## CaPb(AsO4)2 (I-4m2)
HSE06 hybrid DFT results
calculated minimum direct band gap: 1.94 eV